Computed values

compound & symmetry & system & method & WF [eV] \\
\hline
Sr3BiO6 & P2_1/c & (11-3) slab, terminated by O over 2 O & r2SCAN meta-GGA & 5.39 \\